Simulation summary

| crystal | symmetry | method | remark | Ba2LaFeO6–Sr2LaFeO6 mixing energy (Fm-3m endmembers as reference) [meV per atom] |
|---|---|---|---|---|
| cubic BaFeLaO6Sr | F-43m, No. 216 | HSE06 | not the ground state; doubtful: the cell and its end members may not have kept one structure | 2.508 |